DFT results

Q: What does HSE06@PBE give for ordered Sn0.25Ge0.75Se in Pm, no. 6 (strained +1.12% in shear between [010] and [001])?
A: The calculated minimum direct energy gap is 1.308 eV.

Task: estimate the HSE06@PBE result for InAlN2 in P3m1 (+1.5% biaxial strain in the (0001) plane).
Answer: calculated minimum direct energy gap 1.764 eV
As measured, Al0.5In0.5N (alloy, wurtzite, P63mc) has an optical gap of 2.56 eV (film, sputtered on sapphire, degenerate n-type 10^20-10^21 cm-3, Burstein-Moss shifted).

Q: What does HSE06@PBE give for ordered WSSe0.75Te0.25 in Pm, no. 6?
A: The calculated minimum direct energy gap is 1.649 eV.

Task: estimate the r²SCAN result for AlBN2 in P-4m2, no. 115.
Answer: calculated minimum direct energy gap 3.607 eV